substitutional Al on the Si site near the interface of SiO2 on the polar faces of Al0.25Ga0.75N, interface 2 between Al0.25Ga0.75N (N face, (000-1)) and amorphous SiO2, 1.3 Å into the SiO2, mixed site with 1 N and 3 O neighbours by HSE (remark: one site in one model; shallow levels aren't counted) → equilibrium charge state with E_F = E_VBM of Al0.25Ga0.75N 1 e, lowest-energy charge state with the Fermi level at the Al0.25Ga0.75N CBM -1 e
an N vacancy with added O near the interface of Si3N4 on the polar faces of Al0.25Ga0.75N, 1.4 Å into the Al0.25Ga0.75N from interface 1, the metal face, (0001), of Al0.25Ga0.75N against Si3N4 by HISS (remark: one site in one model; shallow levels aren't counted) → equilibrium charge state with E_F = E_VBM of Al0.25Ga0.75N 1 e, lowest-energy charge state with the Fermi level at the Al0.25Ga0.75N CBM -1 e